non-crystalline In–Ga–Zn oxide with [In]:[Ga]:[Zn] = 1:1:2, Zn atom (neighbours O at 1.95, 2.00 and 2.00 Å; H at 1.68 Å; nearest metal In at 3.03 Å; 1.68 Å from the defect) at an O vacancy holding two H (charge 0; as two H on metals; the missing O was bonded to 2 In and 2 Zn; nearest metals Zn at 1.8 Å, In at 2.2 Å, In at 2.4 Å, Zn at 2.6 Å and Ga at 3.3 Å) / HSE06 on r2SCAN geometries (remark: such values missed their lab check; a learned potential made the glass) / quadrupole coupling C_Q of ⁶⁷Zn 20.6 MHz / field-gradient asymmetry η 0.59
post-reactive complex for Mo(CH2CHCH2)4 + BH3 → MoH(CH2CHCH2)3 + BH2CH2CHCH2 (ligand exchange, gas phase), S = 0 / ωB97X-D3(BJ) / B-C distance (bond that the reaction forms) 1.61 Å / B-C Mayer bond order (bond that the reaction forms) 1.05
non-crystalline In–Ga–Zn oxide with [In]:[Ga]:[Zn] = 2:1:3, O atom (bonded to 2 In and 1 Zn; 3.33 Å from the defect) at interstitial H (charge -1; as a hydroxyl; nearest metals In at 2.5 Å, In at 2.5 Å, Zn at 2.9 Å, In at 2.9 Å and Zn at 3.0 Å) / LAK on r2SCAN geometries (remark: such values missed their lab check; a learned potential made the glass; metals trap two of the electrons, and in HSE06 such forms are almost never as stable as charge +1; includes a lasting rearrangement of the glass) / quadrupole coupling C_Q of ¹⁷O 4.17 MHz
cubic indium(III) phosphide in F-43m, No. 216, substitutional arsenic on the indium site (As_{In}), charge +1, spin 1/2, about Td symmetry, nucleus: In with 4 P at 2.55 to 2.56 Å, 4.93 Å from the atom with the most spin, mean of 6 alike / r2SCAN on HSE06 geometries (remark: the isotropic part lacks core polarization; in a test radical the isotropic part was over 25% off the all-electron value) / isotropic ¹¹⁵In hyperfine coupling a 4.29 MHz / axial ¹¹⁵In hyperfine coupling b (A∥ = a + 2b) 0.12 MHz
single tungsten adatom on two pseudomorphic layers of Cu on W(110) / r2SCAN+rVV10 (remark: not checked against measurements; a lower route may have been missed; the adatom is metastable, as it's lower once it enters or rearranges the surface; the adatom is partly embedded, or the surface buckles under it; probably depends on the cell's size; functionals disagree on its spin; the added element's arrangement is assumed) / hopping diffusion barrier in the easiest direction 0.496 eV
O vacancy plus F close to the interface between amorphous SiO2 and a MoS2 monolayer, 1.8 Å into the a-SiO2 from interface 1 / TASK (remark: one site in one model; includes a wider rearrangement of the stack; the same calculation in HSE06 missed its lab check) / transition level above valence band of monolayer MoS2 (+1/0) 1.16 eV
heavily O-doped 4H-SiC (P6_3mc) with 2.78% substitution on the C sublattice (1.3×10²¹ cm⁻³), dopants: neutral and periodic, site: quasi-cubic, neighbors: 4 Si, lattice: undoped r2SCAN, site symmetry: m, SOC: off / TASK on r2SCAN geometries (remark: not checked against measurements; another form is close in energy, and other methods may prefer it; one dopant per cell can't show mixed charge states) / number of free carriers per dopant in the host's bands 0.00
all-amorphous HfO2-on-In3GaZn2O8 stack, O atom (bonded to 1 In at 2.02 Å and 2 Hf at 2.05 to 2.17 Å; 2.3 Å from the defect's centre; 0.3 Å into the amorphous In3GaZn2O8 from the interface) at an O vacancy (charge +2; 0.7 Å into the amorphous In3GaZn2O8 from the interface) in a stack / PBEsol ΔSCF on HSE06 geometries (remark: atoms' shifts narrowly missed their lab check; one small model of the interface) / core-level O 1s binding-energy shift (relative to the mean line inside the amorphous In3GaZn2O8 without the defect) 0.15 eV / initial-state part of the O 1s shift (relative to the mean line inside the amorphous In3GaZn2O8 without the defect) 0.04 eV / final-state (screening) part of the O 1s shift (relative to the mean line inside the amorphous In3GaZn2O8 without the defect) 0.11 eV
W diffusion along the coincidence interface of Ru(0001) with Ta-terminated WC-type TaN(0001), 16:13 supercell match, relative rotation 13.9°, with the strain (2.2% and 2.2%) applied to TaN / RPBE (remark: the same calculation in r2SCAN missed its lab check; an idealized interface; metastable, as the host can rebuild around the defect) / energy of the pair of substitutional W and a vacancy on Ru sites above the most stable state of W there 1.33 eV
As2Se3 in C2/m, Ca on As's site, on the 4i site with 6 Se neighbours at a mean 2.68 Å, in the growth that favours it most, with chemical potentials relative to the elements of -4.65 eV for Ca and -0.31 eV for As / r2SCAN+rVV10 with HSE06 band edges (remark: a lower state may be missing; not checked against measurements) / formation energy with Fermi level at valence band top (charge +1) 1.41 eV
AlN(0001) with three of every four top Al atoms bonded to NH2 and the fourth to NH3, one impact of a neutral 25 eV Ar atom, perpendicular incidence, aimed 0.1 Å off the highest Al atom, path 0.75 Å from H (0.6 Å above the top) and 0.90 Å from H (0.5 Å above the top), substrate at 0 K, at maximum force on the projectile / r2SCAN molecular dynamics (remark: the total energy wasn't well conserved; one trajectory, not a mean) / kinetic energy of the projectile 12.49 eV
beta-gallia in C2/m, No. 12, substitutional phosphorus on the oxygen site (P_{O}), oxygen site having 3 gallium neighbours, mean distance 1.91 Å, excess of spin-up over spin-down worth 0 μB at charge +1 and 1 μB at charge 0, charge +1 relaxed to a metastable form / HISS (remark: a lower electronic state was found; one charge is never the lowest (negative U); one vibration describes it poorly; from an extrapolated curve; such values missed their lab check) / Huang Rhys factor (charge 0, from the geometry of charge +1) 59
interstitial phosphorus impurity just beneath the (100) face of iridium, 1.7 P atoms/nm², lowest-energy site within 2.15 Å below the surface / r2SCAN+rVV10 on rescaled rev-vdW-DF2 geometries (remark: the same calculation in rev-vdW-DF2 missed its lab check on pure metals; the real surface reconstructs, unlike this one; a host atom moved far off its site; reference state: not fully relaxed) / energy relative to P on the surface 3.14 eV
gas-phase reaction Hf(OH)3Cl + H2O → Hf(OH)4 + HCl / transition-state theory with Eckart tunneling on PBE0-D3(BJ)//ωB97X-D3(BJ) (remark: the same calculation in ωB97M-V missed its lab check on rates) / log10 of the rate constant in cm³ molecule⁻¹ s⁻¹ (100 °C, high-pressure limit) -16.3 / log10 of the rate constant in cm³ molecule⁻¹ s⁻¹ (200 °C, high-pressure limit) -15.6 / log10 of the rate constant in cm³ molecule⁻¹ s⁻¹ (300 °C, high-pressure limit) -15.2 / log10 of the rate constant in cm³ molecule⁻¹ s⁻¹ (400 °C, high-pressure limit) -14.8
4H-SiC in P63mc, N on C's site next to O on C's site, on the hexagonal site of C and the quasi-cubic site of C, net spin 1 μB at charge 0 and 0 μB at charge -1, in a metastable form at charge -1 / r2SCAN + one-dimensional multiphonon theory with HSE06 coupling (remark: one charge is never the lowest (negative U); one charge would lose its carrier to a band; from an extrapolated curve; other routes probably dominate; such values missed their lab check badly, and real capture can be far faster) / direct multiphonon capture cross-section at 300 K (hole capture at charge -1) 5e-23 cm²
a single Zn adatom at a close-packed step of Ta(110) / transition-state theory on PBEsol (remark: the same calculation in r2SCAN+rVV10 missed its lab check on barriers; the prefactor is assumed, and may be tenfold off) / rate per path of descending the step by exchange (25 °C) 0.0013 s⁻¹ / rate per path of descending the step by exchange (100 °C) 1.3 s⁻¹ / rate per path of descending the step by exchange (250 °C) 3700 s⁻¹ / rate per path of descending the step by exchange (400 °C) 300000 s⁻¹
TS3 structure for aqueous NH2O⁻ cleavage of the Si-Si bond of the silicon cluster model SiH2(OH)-SiH3, 3 further explicit waters, etchant at 1 mol/L, associative path; at this point: H transfer / B3LYP-D4/C-PCM / Si-Si distance (bond to the leaving group) 4.099 Å / magnitude of the imaginary frequency 991 cm-1
the gas-phase protolysis W(CH3)6 + HBr → W(CH3)5Br + CH4 / PW6B95-D3(BJ)//ωB97X-D3(BJ) (remark: the same calculation in ωB97M-V missed its lab check on activation energies) / activation enthalpy at 298 K (from separated reactants, singlet path) 24.6 kJ/mol
perovskite-phase SrZrO3 with 1 yttrium and 1 niobium co-substituted for zirconium in every 8 formula units, lowest-energy configuration found, relaxed to zero stress, space group P-1 / r2SCAN+rVV10 (remark: not checked against measurements) / effective coordination number of Zr 6 / largest displacement of Zr from its ideal site 0.00 Å / mean bond length of Nb 2.002 Å / shortest bond of Nb 1.957 Å / effective coordination number of Nb 5.9 / largest displacement of Nb from its ideal site 0.00 Å
AlP (F-43m) with 6.25% of the Al atoms replaced by Be (1.5×10²¹ cm⁻³), periodically repeated neutral dopants, lattice constants fixed at the undoped r2SCAN values, no SOC / HSE06 on r2SCAN geometries (remark: this method missed its lab check) / theoretical change in the band gap on doping (between the host-like band edges) -0.041 eV
sphalerite-type cadmium telluride, vacancy–hydrogen defect pair (V_{Cd}–H_{i}), charge +1, Cs symmetry, local vibrational mode: the 2nd highest of 3 found about its light atoms, a bend or wag of H across its bond to Te / RPBE at r2SCAN's lattice / harmonic wavenumber (64-site cell, one k-point) 376 cm-1
non-crystalline In–Ga–Zn oxide with [In]:[Ga]:[Zn] = 1:4:1, O atom (bonded to 1 In and 2 Ga; 2.73 Å from the defect) at an O vacancy with one H 3.1 Å away (charge -1; as H on metal; the missing O was bonded to 3 Ga; the metals nearest to the vacant site are Ga at 1.6 Å, Ga at 2.3 Å, Ga at 2.6 Å, Ga at 3.0 Å and Zn at 3.2 Å) / r2SCAN (remark: not checked against measurements; a learned potential made the glass; it may ionize in a larger cell; metals trap two of the electrons, and in HSE06 such forms are almost never as stable as charge +1; includes a lasting rearrangement of the glass; without the cell's charged background, about 0.2 eV higher per unit of positive charge; with the core hole its sign may differ) / initial-state O 1s binding-energy shift (relative to its element's mean in the defect-free film) 0.07 eV / initial-state O 1s binding-energy shift (relative to the same atom without the defect) 0.17 eV
surface reaction Nb(CH3)3Cl2(a) → Nb(CH3)2Cl2(a) + CH3(a) on Si-terminated NbSi2(10-12) with H preadsorbed at 9.8 atoms nm⁻², slab cell with a surface area of 1.53 nm² / harmonic transition-state theory on r2SCAN+rVV10//rev-vdW-DF2 (remark: the same calculation in rev-vdW-DF2 missed its lab check on clean surfaces' barriers; the layer rearranges into a higher form than its reference, and a lower one may exist; may be too fast, as any rise to the separated fragments isn't counted) / log10 of the forward rate constant in s⁻¹ (200 °C) 12.5 / log10 of the forward rate constant in s⁻¹ (300 °C) 12.6 / log10 of the forward rate constant in s⁻¹ (400 °C) 12.8 / log10 of the reaction probability per collision from the gas (300 °C, if the layer doesn't block it) -3.3
zinc(II) selenide (ZnSe) in F-43m, No. 216, under (111)[11-2] shear, all other stress components relaxed / r2SCAN (remark: not checked against measurements; another distortion may set in much earlier) / engineering shear strain at the peak stress 56 %
gas-phase dissociative electron attachment e⁻ + GeMe3(NiPr2) → GeMe2(NiPr2) + CH3⁻ / PBE0-D3(BJ)//ωB97X-D3(BJ) (remark: not checked against measurements) / thermochemical threshold energy at 0 K 3.23 eV
(110) surface of molybdenum with a 2×1 superstructure of oxygen in threefold hollows at half-monolayer coverage, N atom (bonded to 2 C and Ti, and to Mo of the surface; one of 2 alike) of intact adsorbed Ti(NMe2)4, surface concentration Γ = 0.89 nm⁻² / RPBE ΔSCF on r2SCAN+rVV10 geometries (remark: its lab check passed, but had no case like this; at best metastable, as a reacted form is lower) / core-level N 1s binding energy (from the Fermi level, calibrated to one measured line) 397.86 eV
SiClOCH3* ⟶ SiOCH3* + Cl* on the Si-terminated ZrSi2(021) surface (c < a < b) / harmonic transition-state theory on rev-vdW-DF2 (remark: this method missed its lab check on barriers) / log10 of the forward rate constant in s⁻¹ (200 °C) 7.9 / log10 of the forward rate constant in s⁻¹ (300 °C) 8.7 / log10 of the forward rate constant in s⁻¹ (400 °C) 9.3 / log10 of the backward rate constant in s⁻¹ (300 °C, per site at unit coverages) 2.4
monoclinic zirconium oxide in P21/c, No. 14, chlorine–tantalum defect pair (Cl_{O}–Ta_{Zr}), charge 0, spin 1, on the O site with 3 Zr at a mean 2.09 Å, about C1 symmetry, nucleus: Zr with 6 O at 2.03 to 2.26 Å and 1 Cl at 2.61 Å, 3.63 Å from the atom with the most spin / r2SCAN on HSE06 geometries (remark: hardly checked against measurements for such a metal; the isotropic part lacks core polarization; in a test radical the isotropic part was over 25% off the all-electron value) / axial ⁹¹Zr hyperfine coupling b (A∥ = a + 2b) -0.45 MHz
Pd atom occupying an W site in amorphous W36Si14N50, mean across local environments, one per site / RPBE on r2SCAN geometries (remark: not checked against measurements; a learned potential made the glass; only 2 sites gave a value; sites were chosen for an easy hop of the host's atom) / barrier to hop into a neighbouring W vacancy 0.87 eV
Ga-Zn-O in the amorphous phase (Ga:Zn at. ratio 1:5), O atom (neighbours Ga at 1.92 Å (which has 4 O), Zn at 1.93 Å (4 O), Zn at 2.10 Å (4 O), Zn at 2.13 Å (4 O)), defect-free quenched configuration #5 / r2SCAN (remark: not checked against measurements; a learned potential made the glass) / initial-state O 1s binding-energy shift (relative to its element's mean in the defect-free film) 0.19 eV
metallic rhodium (Rh) in Fm-3m, No. 225, cleavage along a (111) plane doped with La at Rh sites, 1 La per 4 primitive in-plane unit cells (planar density 4.0 × 10¹⁴ cm⁻²), electrically neutral cell, cleaved between layers initially 2.19 Å apart, La on the relaxed fracture surface / r2SCAN (remark: r2SCAN probably overstates the clean faces' magnetism) / Bader charge of La 1.39 e / shortest La-Rh distance 2.858 Å / height of La above the outermost host atom 0.97 Å
OH-terminated MgO(111) with a bridging OH density of 13.1 nm⁻², C atom (bonded to 3 H and Ga; one of 3 alike) of intact adsorbed GaMe3, surface concentration Γ = 1.09 nm⁻² / r2SCAN on r2SCAN+rVV10 geometries / Bader charge of C (ground state) -0.39 e / Bader charge of C (with the core hole, counting its charge) -1.21 e / adsorbate's gain of Bader electrons with the core hole (which overstates the charge transfer) 0.09 / range of the initial-state C 1s shifts over the like atoms (highest less lowest) 0.11 eV